reaction O2* → 2 O* on Ru(10-15) precovered with 0.6 cymene per nm², 1.69 nm² cell, cymene: p-cymene / harmonic transition-state theory on rev-vdW-DF2 (remark: this method missed its lab check on clean surfaces' barriers; the search may have missed a lower arrangement of the layer; any barrier to entering the layer is left out) / log10 of the reactive uptake coefficient at 300 °C, excluding site blocking by the layer: 0.0